Calculated properties

single Fe atom on freestanding 1H-MoSe₂ monolayer with one Se vacancy in the top Se layer (where it lands from above, in a periodic sheet of 80 atoms) was studied in HSE06+rVV10 on r2SCAN+rVV10 geometries, where its E_HOMO − E_vac (atom side) equals -5.13 eV and its LUMO energy relative to the vacuum level on the atom's side equals -4.20 eV. one iridium atom on free-standing monolayer 1H-WSe₂ with a vacancy of one tungsten and all its six selenium neighbours (where it lands, in a periodic sheet of 74 atoms) was studied in r2SCAN+rVV10, where its E_HOMO − E_vac (atom side) equals -5.29 eV and its LUMO energy relative to the vacuum level on the atom's side equals -5.00 eV. Within HSE06+rVV10 on r2SCAN+rVV10 geometries, single Sb atom on freestanding 1H-MoTe₂ monolayer with one Te vacancy in the top Te layer (where it lands from above, in a periodic sheet of 62 atoms) is found to have an E_HOMO − E_vac (atom side) of -5.34 eV and a LUMO energy relative to the vacuum level on the atom's side of -4.84 eV. Within r2SCAN+rVV10, single In atom on freestanding pristine monolayer 1T-SnS₂ (where it lands, in a periodic sheet of 48 atoms) (remark: the spin state depends on the k-mesh) is found to have an E_HOMO − E_vac (atom side) of -4.96 eV and a LUMO energy relative to the vacuum level on the atom's side of -4.86 eV. single Na atom on suspended 1H-MoS₂ monolayer with a 21.8° 5-7 tilt grain boundary having S-S bonds (where it lands, in a periodic sheet of 120 atoms) was studied in HSE06+rVV10 on r2SCAN+rVV10 geometries (remark: the cell has a second, opposite boundary; the spin state depends on the k-mesh), where its E_HOMO − E_vac (atom side) equals -5.36 eV and its LUMO energy relative to the vacuum level on the atom's side equals -4.98 eV. single Hf atom on unsupported 1H-phase MoSe₂ monolayer with one Mo atom removed (where it lands, in a periodic sheet of 80 atoms) was studied in HSE06+rVV10 on r2SCAN+rVV10 geometries, where its E_HOMO − E_vac (atom side) equals -4.63 eV and its LUMO energy relative to the vacuum level on the atom's side equals -4.06 eV. single Zr atom on freestanding 1H-MoS₂ monolayer with one S vacancy in the top S layer (where it lands from above, in a periodic sheet of 80 atoms) was studied in r2SCAN+rVV10, where its E_HOMO − E_vac (atom side) equals -5.55 eV and its LUMO energy relative to the vacuum level on the atom's side equals -4.04 eV. Within r2SCAN+rVV10, single Cs atom on bicrystalline freestanding monolayer h-BN, 21.8° tilt boundary, 5-7 ring structure with B-B bonds (where it lands from above, in a periodic sheet of 96 atoms) (remark: the cell has a second, opposite boundary) is found to have an E_HOMO − E_vac (atom side) of -1.74 eV and a LUMO energy relative to the vacuum level on the atom's side of -1.06 eV. free-standing defect-free h-BN monolayer with one Cr adatom, at 4% biaxial tensile strain (where it lands, in a periodic sheet of 72 atoms) was studied in r2SCAN+rVV10, where its E_HOMO − E_vac (atom side) equals -3.71 eV and its LUMO energy relative to the vacuum level on the atom's side equals -1.67 eV. Within r2SCAN+rVV10, one gallium atom on an unsupported, defect-free monolayer of InSe (where it lands, in a periodic sheet of 64 atoms) (remark: the spin state depends on the k-mesh) is found to have an E_HOMO − E_vac (atom side) of -3.95 eV and a LUMO energy relative to the vacuum level on the atom's side of -3.89 eV. Within HSE06+rVV10 on r2SCAN+rVV10 geometries, single Ni atom on freestanding pristine monolayer 1H-MoSe₂ (where it lands, in a periodic sheet of 81 atoms) is found to have an E_HOMO − E_vac (atom side) of -5.70 eV and a LUMO energy relative to the vacuum level on the atom's side of -3.78 eV. one Fe atom on free-standing monolayer 1H-MoS2 with a 21.8° tilt boundary of pentagons and heptagons, with Mo-Mo bonds (where it lands, in a periodic sheet of 120 atoms) was studied in HSE06+rVV10 on r2SCAN+rVV10 geometries (remark: the cell has a second, opposite boundary), where its E_HOMO − E_vac (atom side) equals -5.77 eV and its LUMO energy relative to the vacuum level on the atom's side equals -5.14 eV. one Hf atom on free-standing monolayer 1H-WSe2 with two Se vacancies, one in each face and as close as they can be (where it lands, in a periodic sheet of 79 atoms) was studied in HSE06+rVV10 on r2SCAN+rVV10 geometries, where its E_HOMO − E_vac (atom side) equals -5.08 eV and its LUMO energy relative to the vacuum level on the atom's side equals -3.47 eV. Within HSE06+rVV10 on r2SCAN+rVV10 geometries, one Li atom on free-standing pristine monolayer 1T-SnS2 (where it lands, in a periodic sheet of 48 atoms) (remark: the spin state depends on the k-mesh) is found to have an E_HOMO − E_vac (atom side) of -4.89 eV and a LUMO energy relative to the vacuum level on the atom's side of -4.61 eV. one Pb atom on free-standing monolayer 1H-WS2 with one W vacancy (where it lands, in a periodic sheet of 80 atoms) was studied in HSE06+rVV10 on r2SCAN+rVV10 geometries, where its E_HOMO − E_vac (atom side) equals -5.26 eV and its LUMO energy relative to the vacuum level on the atom's side equals -4.57 eV. single Sb atom on freestanding 1H-phase WSe₂ monolayer with two Se vacancies on opposite faces at nearest sites (where it lands, in a periodic sheet of 79 atoms) was studied in HSE06+rVV10 on r2SCAN+rVV10 geometries, where its E_HOMO − E_vac (atom side) equals -5.43 eV and its LUMO energy relative to the vacuum level on the atom's side equals -4.87 eV. one Ag atom on free-standing monolayer 1H-WSe2 with one Se vacancy in the upper face (where it lands from above, in a periodic sheet of 80 atoms) was studied in r2SCAN+rVV10, where its E_HOMO − E_vac (atom side) equals -4.40 eV and its LUMO energy relative to the vacuum level on the atom's side equals -3.97 eV. Within HSE06+rVV10 on r2SCAN+rVV10 geometries, 1T-ZrS₂ monolayer, free-standing, with one top-side S point vacancy and one Ir atom (where it lands from above, in a periodic sheet of 47 atoms) is found to have an E_HOMO − E_vac (atom side) of -6.93 eV and a LUMO energy relative to the vacuum level on the atom's side of -5.27 eV. single Al atom on freestanding 1H-WSe₂ monolayer with one Se vacancy in the top Se layer (where it lands from above, in a periodic sheet of 80 atoms) was studied in r2SCAN+rVV10, where its E_HOMO − E_vac (atom side) equals -5.19 eV and its LUMO energy relative to the vacuum level on the atom's side equals -4.42 eV. Within r2SCAN+rVV10, single Fe atom on a suspended 1T-PtSe₂ monolayer containing a single Pt vacancy (where it lands from above, in a periodic sheet of 47 atoms) is found to have an E_HOMO − E_vac (atom side) of -5.79 eV and a LUMO energy relative to the vacuum level on the atom's side of -4.79 eV. one Ni atom on free-standing monolayer 1H-MoS2 with Nb in place of one Mo (where it lands, in a periodic sheet of 81 atoms) was studied in r2SCAN+rVV10, where its E_HOMO − E_vac (atom side) equals -5.68 eV and its LUMO energy relative to the vacuum level on the atom's side equals -5.07 eV. Within r2SCAN+rVV10, one Mg atom on free-standing monolayer h-BN with a six-atom hole (one ring) whose 6 rim atoms each carry one H (where it lands, in a periodic sheet of 72 atoms) is found to have an E_HOMO − E_vac (atom side) of -4.79 eV and a LUMO energy relative to the vacuum level on the atom's side of -1.53 eV. a single K atom adsorbed on a free-standing 1H-MoS₂ monolayer containing one substitutional Re at one Mo site (where it lands, in a periodic sheet of 81 atoms) was studied in r2SCAN+rVV10, where its E_HOMO − E_vac (atom side) equals -3.65 eV and its LUMO energy relative to the vacuum level on the atom's side equals -3.32 eV. Within r2SCAN+rVV10, one Au atom on free-standing monolayer 1H-MoSe2 with one Mo vacancy (where it lands, in a periodic sheet of 80 atoms) is found to have an E_HOMO − E_vac (atom side) of -5.04 eV and a LUMO energy relative to the vacuum level on the atom's side of -4.63 eV.